DFT results

We ran r2SCAN+rVV10 on a single layer of Al2Te3 adopting an α-In2Se3-type lattice (polarization flipped uniformly, lattice held fixed, start state fourfold metal lower and sixfold metal upper, s = path length covering all atoms) (remark: not checked against measurements) and found that its ΔE at s = 2.07 Å is 126.7 meV per 5-atom cell, its ΔE at s = 2.32 Å is 137.3 meV per 5-atom cell and its ΔE at s = 2.61 Å is 141.9 meV per 5-atom cell.